First-principles data

When an oxygen–titanium divacancy (V_O–V_Ti) in anatase (titanium(IV) oxide) (q = -2) is calculated with r2SCAN (remark: such values missed their lab check, which had only other elements; HSE06 may give another structure), the Ti 2p EB(defective) − EB(pristine) in the initial-state picture for an atom 2.6 Å from the defect centre is -0.73 eV, the Ti 2p EB(defective) − EB(pristine) in the initial-state picture for an atom 3.1 Å from the defect centre is -0.51 eV, the mean initial-state Ti 2p binding energy shift of 2 atoms at 3.2 Å from the defect centre, relative to the pristine crystal is -0.81 eV, the Ti 2p EB(defective) − EB(pristine) in the initial-state picture for an atom 3.3 Å from the defect centre is -0.52 eV, the mean initial-state Ti 2p binding energy shift of 2 atoms at 3.8 Å from the defect centre, relative to the pristine crystal is -0.55 eV and the Ti 2p EB(defective) − EB(pristine) in the initial-state picture for an atom 4.7 Å from the defect centre is -0.52 eV.